First-principles data

quartz (SiO2) (P3221, No. 154), scandium substitutional on silicon, net magnetization 1 μB (q = 0), 0 μB (q = -1) by HSE06 hybrid DFT (remark: such values missed their lab check) -> relaxation energy in charge state 0, from the equilibrium geometry of charge state -1 0.85 eV, dimensionless Huang–Rhys coupling constant S for the defect relaxing in charge state 0 from its charge -1 geometry 20, ħΩ (charge 0, 0/-1 configuration coordinate) 30 meV, relaxation energy in charge state -1, from the equilibrium geometry of charge state 0 1.47 eV, dimensionless Huang–Rhys coupling constant S for the defect relaxing in charge state -1 from its charge 0 geometry 31, ħΩ (charge -1, 0/-1 configuration coordinate) 40 meV
amorphous mixed oxide of indium, gallium and zinc in the atomic proportions 1:4:1, In atom (bonded to 5 O at 2.08 to 2.20 Å), sample 2, generated by quenching, no defect introduced by r2SCAN meta-GGA (remark: such values missed their lab check, which had only other elements; a learned potential made the glass) -> ¹¹⁵In quadrupolar coupling constant C_Q 91 MHz, EFG tensor asymmetry 0.88
one Ti atom on free-standing monolayer 1H-MoS2 with O in place of one S of the upper face, where it lands from below by r²SCAN+rVV10 -> Ti Bader charge 1.24 e, atomic moment of titanium by Hirshfeld analysis 2.02 Bohr magnetons, total spin moment M_tot 4 Bohr magnetons, minimum Ti–S distance 2.33 Å, minimum Ti–Mo distance 2.99 Å
AlN, ruthenium substitutional on aluminum, net magnetization 1 μB (q = +2), 0 μB (q = +1) by r²SCAN + one-dimensional multiphonon theory with HSE06 coupling (remark: other routes probably dominate; such values missed their lab check badly, and real capture can be far faster) -> direct multiphonon hole capture cross-section at 300 K, charge state +1 3.9e-22 cm²